{"formula": "amorphous In-Ga oxide (In:Ga = 1:1)", "case": "O atom (bonded to 2 In and 1 Ga; 2.37 Å from the defect) at an O vacancy holding one H (charge +1; as H on metal; the missing O was bonded to 2 In and 2 Ga; nearest metals Ga at 1.6 Å, In at 2.2 Å, In at 2.3 Å, Ga at 2.6 Å and Ga at 3.6 Å)", "xc": "LAK on r²SCAN geometries", "remark": "such values missed their lab check; a learned potential made the glass", "¹⁷O C_Q [MHz]": 4.51}